Calculated properties

V<sub>2</sub>Ni<sub>3</sub> [Cmcm]; DFT-PBEsol; heat of formation: -0.19 eV atom⁻¹
MnAlSi [P4/nmm]; DFT-PBEsol; minimum optical phonon frequency ω<sub>min</sub> at the Γ point (imaginary modes negative): 172.7 cm-1
TiNbGaC [P-6m2]; r2SCAN+D3(BJ)-ATM; heat of formation: -0.80 eV atom⁻¹
BaAs<sub>3</sub> [P2<sub>1</sub>/c], (010) surface, 11.7 Å thin film; DFT-r2SCAN; surface energy per unit area: 0.47 J m⁻²
SrAg<sub>4</sub> [I4/mmm], (100) surface, 6.4 Å thin film; HISS+SOC; calculated E<sub>gap</sub>: 0.00 eV
NbV<sub>3</sub>B<sub>4</sub> [Cm]; DFT-PBEsol; average volume per atom: 9.5 A^3/atom
LaH<sub>2</sub>Cl [R-3m], atomically thin sheet, 3-layer slab; DFT (LDA); VBM depth below vacuum: 6.23 eV
Ba<sub>5</sub>CaSi<sub>12</sub> [R3m], middle dopant pair; DFT-r2SCAN; density of states N(E) averaged over approximately E<sub>F</sub> ± 0.4 eV: 0.516 states/eV per atom